DFT-LDA gives a neutral nitrogen vacancy (site 8 of 8) in monoclinic GeSi2N4 (Pm, monoclinic) (28-atom cell) (remark: doubtful) a net spin moment of the cell of 0.305 μB and a largest spin moment on one atom of 0.065 μB.
HSE06 hybrid DFT gives a neutral fluorine vacancy (site 2 of 2) in tetragonal potassium trifluoroferrate(II) (KFeF3) (I4/mcm, tetragonal) (30-atom cell) a net spin moment of the cell of 23 μB and a largest spin moment on one atom of 3.478 μB.